crystal, symmetry, case, functional, remark, result
hexagonal K₅AuAs₂ (potassium gold arsenide), "P6₃/mmc, #194", +1.6% biaxial (101̄0) strain at constant perpendicular cell length, HSE06@PBE, -, calculated Eg^dir 0.937 eV
rhombohedral Pb₂HfTiO₆ (lead hafnium titanium oxide), "R3m, #160", -, WC, -, calculated Eg^dir 2.609 eV
MnBi2Te4, -, sheet, PBE, -, maximum atom-resolved spin moment 4.207 μ_B
PbAl2HfO6, P4/mmm, -, PBE, doubtful, hole effective mass (harmonic mean over directions) 2.432 m0